Calculated properties

## Hf4AuGeN2 (space group P-6m2)
DFT (r2SCAN) results
mean Bader basin volume (Hf): 13.2 Å³
mean Bader basin volume (Au): 25.1 Å³
mean Bader basin volume (Ge): 22.2 Å³
mean Bader basin volume (N): 12.0 Å³

## Mg2Pd3Zn4 (space group C2/m)
DFT (r2SCAN) results
mean Bader basin volume (Mg): 5.4 Å³
mean Bader basin volume (Pd): 20.8 Å³
mean Bader basin volume (Zn): 15.0 Å³

## Li4CrRhO6 (space group P1)
r²SCAN+U results
mean Bader basin volume (Li): 2.9 Å³
mean Bader basin volume (Cr): 6.7 Å³
mean Bader basin volume (Rh): 10.6 Å³
mean Bader basin volume (O): 12.6 Å³

## Pd2ZrGe (space group Cmcm)
DFT (r2SCAN) results
mean Bader basin volume (Pd): 18.8 Å³
mean Bader basin volume (Zr): 14.1 Å³
mean Bader basin volume (Ge): 15.1 Å³

## La5IrGa2 (space group Pbam)
DFT (r2SCAN) results
mean Bader basin volume (La): 26.6 Å³
mean Bader basin volume (Ir): 35.2 Å³
mean Bader basin volume (Ga): 35.1 Å³

## UGeH (space group Cmcm)
DFT (r2SCAN) results
mean Bader basin volume (U): 20.8 Å³
mean Bader basin volume (Ge): 21.4 Å³
mean Bader basin volume (H): 6.1 Å³

## La2ZnAl (space group Fm-3m)
DFT (r2SCAN) results
mean Bader basin volume (La): 25.8 Å³
mean Bader basin volume (Zn): 26.0 Å³
mean Bader basin volume (Al): 31.8 Å³

## Rb2LiEuBr6 (space group Fm-3m)
r²SCAN+rVV10 results
mean Bader basin volume (Rb): 31.5 Å³
mean Bader basin volume (Li): 3.7 Å³
mean Bader basin volume (Eu): 17.4 Å³
mean Bader basin volume (Br): 40.6 Å³

## IrPdGe2 (space group Pmn21)
DFT (r2SCAN) results
mean Bader basin volume (Ir): 19.2 Å³
mean Bader basin volume (Pd): 16.3 Å³
mean Bader basin volume (Ge): 13.8 Å³

## AgBi(SeO4)2 (space group I-4)
DFT (r2SCAN) results
mean Bader basin volume (Ag): 16.9 Å³
mean Bader basin volume (Bi): 16.8 Å³
mean Bader basin volume (Se): 7.6 Å³
mean Bader basin volume (O): 13.1 Å³

## Zr2TiNiIr2Al3 (space group Amm2)
DFT (r2SCAN) results
mean Bader basin volume (Zr): 13.3 Å³
mean Bader basin volume (Ti): 10.1 Å³
mean Bader basin volume (Ni): 24.6 Å³
mean Bader basin volume (Ir): 28.1 Å³
mean Bader basin volume (Al): 9.2 Å³

## Gd3Si2S8Br (space group C2/c)
DFT (r2SCAN) results
mean Bader basin volume (Gd): 16.9 Å³
mean Bader basin volume (Si): 5.2 Å³
mean Bader basin volume (S): 27.2 Å³
mean Bader basin volume (Br): 35.8 Å³

## Mg3Cu2Ga3 (space group Cmcm)
DFT (r2SCAN) results
mean Bader basin volume (Mg): 6.7 Å³
mean Bader basin volume (Cu): 20.8 Å³
mean Bader basin volume (Ga): 24.7 Å³

## K2NaYI6 (space group R3)
r²SCAN+rVV10 results
mean Bader basin volume (K): 23.5 Å³
mean Bader basin volume (Na): 10.1 Å³
mean Bader basin volume (Y): 15.9 Å³
mean Bader basin volume (I): 56.3 Å³

## MoSeS (space group P-3m1)
r²SCAN+rVV10 results
mean Bader basin volume (Mo): 13.1 Å³
mean Bader basin volume (Se): 23.9 Å³
mean Bader basin volume (S): 21.5 Å³

## MgCoF4 (space group I-42m)
r²SCAN+U results
mean Bader basin volume (Mg): 4.8 Å³
mean Bader basin volume (Co): 9.2 Å³
mean Bader basin volume (F): 12.5 Å³

## Sr3BiFe2O9 (space group P-3m1)
r²SCAN+U results
mean Bader basin volume (Sr): 16.2 Å³
mean Bader basin volume (Bi): 11.6 Å³
mean Bader basin volume (Fe): 6.9 Å³
mean Bader basin volume (O): 12.9 Å³

## Tl2CeGeSe4 (space group P2/m)
r²SCAN+rVV10 results
mean Bader basin volume (Tl): 30.5 Å³
mean Bader basin volume (Ce): 19.7 Å³
mean Bader basin volume (Ge): 18.6 Å³
mean Bader basin volume (Se): 31.4 Å³

## SrLuAuSe3 (space group P2_1/m)
r²SCAN+rVV10 results
mean Bader basin volume (Sr): 18.9 Å³
mean Bader basin volume (Lu): 14.1 Å³
mean Bader basin volume (Au): 22.1 Å³
mean Bader basin volume (Se): 31.2 Å³

## Sr(VO)2(PO4)2·4H2O (space group Cc)
r²SCAN+U results
mean Bader basin volume (Sr): 16.8 Å³
mean Bader basin volume (V): 7.4 Å³
mean Bader basin volume (H): 1.7 Å³
mean Bader basin volume (P): 2.7 Å³
mean Bader basin volume (O): 14.6 Å³

## K4InO3 (space group P-1)
DFT (r2SCAN) results
mean Bader basin volume (K): 21.6 Å³
mean Bader basin volume (In): 21.5 Å³
mean Bader basin volume (O): 20.7 Å³

## TlPbFeBr5 (space group C2/c)
r²SCAN+U+rVV10 results
mean Bader basin volume (Tl): 34.2 Å³
mean Bader basin volume (Pb): 25.5 Å³
mean Bader basin volume (Fe): 14.9 Å³
mean Bader basin volume (Br): 40.6 Å³

## Mg2Cu4Al3 (space group Cmce)
DFT (r2SCAN) results
mean Bader basin volume (Mg): 6.3 Å³
mean Bader basin volume (Cu): 22.2 Å³
mean Bader basin volume (Al): 11.3 Å³

## Eu(HF2)2 (space group Fddd)
DFT (r2SCAN) results
mean Bader basin volume (Eu): 18.2 Å³
mean Bader basin volume (H): 0.9 Å³
mean Bader basin volume (F): 16.7 Å³